Calculated properties

Within PBEsol+DMFT, W2Mo2CrN5 (P3m1, no. 156) ([0001] axis strained uniaxially by +0.75%) is found to have a maximum long-time d-shell magnetic moment in the paramagnetic phase of 1.986 μB and a largest instantaneous d-shell magnetic moment of 2.697 μB.
Within PBEsol+DMFT, TiFe2Cd (P4/mmm, no. 123) is found to have a maximum long-time d-shell magnetic moment in the paramagnetic phase of 1.316 μB, a largest instantaneous d-shell magnetic moment of 2.115 μB and a quasiparticle mass enhancement of 2.857.
RuCrAs2 (Pmc21, no. 26) was studied in PBEsol+DMFT, where its maximum long-time d-shell magnetic moment in the paramagnetic phase equals 2.096 μB and its largest instantaneous d-shell magnetic moment equals 2.724 μB.
MoVTe4 (P-3m1) (-1% biaxial strain in the (0001) plane) was studied in PBEsol+DMFT, where its maximum long-time d-shell magnetic moment in the paramagnetic phase equals 0.761 μB, its largest instantaneous d-shell magnetic moment equals 2.007 μB and its quasiparticle mass enhancement equals 1.750.
Within PBEsol+DMFT, Ti3Ru2Ir (I4/mmm, no. 139) (+2.4% biaxial strain parallel to (001)) is found to have a maximum long-time d-shell magnetic moment in the paramagnetic phase of 0.139 μB, a largest instantaneous d-shell magnetic moment of 1.566 μB and a quasiparticle mass enhancement of 1.149.
Ag3MnF7 (Cm, no. 8) was studied in PBEsol+DMFT, where its maximum long-time d-shell magnetic moment in the paramagnetic phase equals 2.956 μB and its largest instantaneous d-shell magnetic moment equals 3.068 μB.
Within PBEsol+DMFT, Mn3Hg3S4Te2 (P3m1, no. 156) (in the unit cell of Zn3Hg3S4Te2) is found to have a maximum long-time d-shell magnetic moment in the paramagnetic phase of 4.543 μB and a largest instantaneous d-shell magnetic moment of 4.584 μB.
Within PBEsol+DMFT, Fe6Ga2N (P4/mmm, no. 123) (+2.4% biaxial strain parallel to (001)) is found to have a maximum long-time d-shell magnetic moment in the paramagnetic phase of 1.610 μB, a largest instantaneous d-shell magnetic moment of 2.245 μB and a quasiparticle mass enhancement of 3.628.